## Na4NpS5 (I4/m)
r²SCAN results
absolute value of the spin moment μ_S at the Np site (SOC included): 1.48 μB

## Y2Pd2Al (Immm)
r²SCAN results
Y-4d N(E_F) per eV per Y atom: 0.67
Pd-4d N(E_F) per eV per Pd atom: 0.19
Al-3p N(E_F) per eV per Al atom: 0.73

## K4TlBr5 (I4/m)
r²SCAN+rVV10 results
energy above the hull (EAH): 6 meV/atom
E_coh per atom: 3.11 eV atom⁻¹
density: 3.59 g/cm^3
formation enthalpy with spin-orbit coupling: -1.749 eV atom⁻¹

## orthoferrite TbFeO3
r²SCAN+U results
electron occupation of the 5d subshell per terbium atom: 1.2
DOS-weighted average of E − E_VBM over occupied Tb 5d states: -3.11 eV
electron occupation of the 3d subshell per iron atom: 5.7
DOS-weighted average of E − E_VBM over occupied Fe 3d states: -5.45 eV
electron occupation of the 2p subshell per oxygen atom: 5.0
DOS-weighted average of E − E_VBM over occupied O 2p states: -2.50 eV

## Cs2CdBr3Cl (Immm)
HSE06 results
calculated smallest valence-to-conduction band separation at the same k-point: 4.11 eV
calculated band gap including spin-orbit coupling: 3.70 eV

## LiBaPuO3 (P21/m)
r²SCAN results
energy above the hull (EAH): 15 meV/atom
E_coh per atom: 5.40 eV atom⁻¹
density: 7.51 g/cm^3
formation enthalpy with spin-orbit coupling: -2.830 eV atom⁻¹

## C13H13F3N2O2 (P-1)
r²SCAN+rVV10 results
shortest H–N bond length: 1.02 Å
shortest C–H bond length: 1.08 Å
shortest C–O bond length: 1.23 Å
shortest C–F bond length: 1.35 Å
shortest C–N bond length: 1.37 Å
first-neighbor distance r(C–C): 1.39 Å

## MgAlCrS4 (Imma)
r²SCAN results
conduction-band effective mass: 0.89 m0